Calculations on MgRu2Si2 (P4/mbm) with DFT-r2SCAN yield a formation enthalpy of -0.5 eV/atom. Calculations on Ca2Zn3Ga5 (Ibam) with DFT-r2SCAN yield a maximum ρλ over the transport axes of 17.7 ×10⁻¹⁶ Ω m². With r2SCAN+rVV10, we obtain for Tl2CuNbS4 (Fddd) a V_zz(Nb) of -4.83 ×10²¹ V/m², an asymmetry parameter η of the Nb EFG tensor of 0.31, a magnitude of C_Q(Nb) of 37.4 MHz, a highest ν_NQR(Nb) of 6.18 MHz, a V_zz(S) of 4.58 ×10²¹ V/m² and an asymmetry parameter η of the S EFG tensor of 0.25. Calculations on LaAgAl3 (I4mm) with DFT-r2SCAN yield a spectral extent of optical hyperbolicity of 0.00 eV and a ⟨ε_2^inter⟩ (800–2500 nm) of 37. Calculations on Nb2RhIrGe2 (Pm) with DFT-r2SCAN yield a closest Rh–Ge contact distance of 2.56 Å, a closest Nb–Rh contact distance of 2.57 Å and a closest Ir–Ge contact distance of 2.58 Å. With DFT-r2SCAN, we obtain for In3Ga2Sn3 (Immm) a second-order elastic constant C11 of 45.5 GPa, a second-order elastic constant C12 of 50.7 GPa, a second-order elastic constant C13 of 48.2 GPa, a second-order elastic constant C22 of 52.8 GPa, a second-order elastic constant C23 of 39.2 GPa and a second-order elastic constant C33 of 55.7 GPa. Calculations on RbBe2InF8 (C2/m) with r2SCAN shifted to the HSE06 gap yield an absorption threshold for vertical transitions at α = 1 μm⁻¹ of 7.60 eV, a theoretical excess of the optical onset over the energy gap of 0.14 eV, an absorption threshold for vertical transitions at α = 10 μm⁻¹ of 8.63 eV, a direct optical absorption coefficient α at λ = 589 nm of 0.00 per μm and a maximum theoretical PV efficiency for a 0.5-micrometer-thick absorber (direct absorption only) of 0.0 %. With r2SCAN+rVV10, we obtain for C5H11Cl3GaN (P-1) a second-order elastic constant C24 of 0.3 GPa, a second-order elastic constant C25 of 1.6 GPa, a second-order elastic constant C26 of 0.1 GPa, a second-order elastic constant C34 of 1.6 GPa, a second-order elastic constant C35 of -2.6 GPa and a second-order elastic constant C36 of -0.1 GPa. With DFT-r2SCAN, we obtain for Ti6CuC4 (Cmcm) a maximum ρλ over the transport axes of 41.7 ×10⁻¹⁶ Ω m². With r2SCAN+SOC, we obtain for Fe2NiZn (P4mm) a spin magnetization μ₀M of 1.48 T. Calculations on Ti5As2S (Pbam) with DFT-r2SCAN yield a spectral reflectance R(λ) at 450 nm of 50 %, a spectral reflectance R(λ) at 550 nm of 56 %, a spectral reflectance R(λ) at 633 nm of 54 % and a spectral reflectance R(λ) at 650 nm of 55 %. Calculations on Sr3Pd7In2 (R-3m) with DFT-r2SCAN yield an optical absorption per unit volume of a small spherical particle in water between 400 and 700 nm of 22 μm²/μm³ and an optical absorption per unit volume of a small spherical particle in water between 700 and 1350 nm of 6.1 μm²/μm³. With DFT-r2SCAN, we obtain for Y3Ag4Si4 (Immm) a colour parameter L* of 70, a color coordinate a* of 4, a color parameter b* of 3 and a CIELAB chroma C* of 5. With DFT-HSE06, we obtain for Sr3Ga8Ti3O20 (P-1) a theoretical bandgap of 1.6 eV. Calculations on SmNi2Ge2 (I4/mmm) with DFT-r2SCAN yield an interband contribution to ε_2 at 3 eV of 9.4 and an interband contribution to ε_2 at 5 eV of 11. Calculations on Rb2HgNpBr6 (R-3) with r2SCAN+rVV10 yield an E_above_hull of 113 meV/atom, a cohesive energy of 3.22 eV/atom, a crystal density of 4.81 g/cm3 and a ΔE_f with SOC of -1.589 eV/atom. Calculations on Ba2Au7Sn (P-4m2) with DFT-r2SCAN yield a N(E_F) including spin-orbit coupling of 0.41 per eV per atom. With DFT-r2SCAN, we obtain for KHg(SCN)3 (P21/m) a dE_g/dP of -85.0 meV/GPa, a theoretical band gap volume deformation potential of 1.06 eV, a theoretical logarithmic volume derivative of the minimum direct bandgap of 0.91 eV and a bulk modulus (K) of 12.5 GPa. With DFT-r2SCAN, we obtain for Nb4CN (C2/m) an optical absorption per unit volume of a small spherical particle in water between 400 and 700 nm of 12 μm²/μm³ and an optical absorption per unit volume of a small spherical particle in water between 700 and 1350 nm of 5.0 μm²/μm³. With DFT-r2SCAN, we obtain for NdRu2Si2 (I4/mmm) a shear elastic modulus of 87.2 GPa, a modulus of elasticity in tension of 217 GPa, a Poisson's ratio of 0.25, a crystal density of 7.73 g/cm3, a bulk modulus (K) of 138 GPa and an elastic anisotropy index Aᵁ of 0.27. Calculations on Ba2Zn3SnGe4 (P-4m2) with DFT-r2SCAN yield an optical absorption per unit volume of a small spherical particle in water between 400 and 700 nm of 12 μm²/μm³ and an optical absorption per unit volume of a small spherical particle in water between 700 and 1350 nm of 4.7 μm²/μm³. With DFT-r2SCAN, we obtain for CrFe4Pd (F-43m) an interband contribution to ε_2 at 0.5 eV of 21, an interband contribution to ε_2 at 0.75 eV of 62, an interband contribution to ε_2 at 1 eV of 59, an interband contribution to ε_2 at 1.25 eV of 45, an interband contribution to ε_2 at 1.5 eV of 34 and an interband contribution to ε_2 at 2 eV of 22. With r2SCAN shifted to the HSE06 gap, we obtain for NaLaMgH6 (P3) a n_⊥c (λ = 589 nm) of 2.17 and a real part of the refractive index for E ∥ c at 589 nm of 2.20. With DFT-r2SCAN, we obtain for Ca3ScTa3N8 (R-3m) a shear elastic modulus of 130 GPa, a modulus of elasticity in tension of 313 GPa, a Poisson's ratio of 0.21, a crystal density of 7.10 g/cm3, a bulk modulus (K) of 177 GPa and an elastic anisotropy index Aᵁ of 0.41.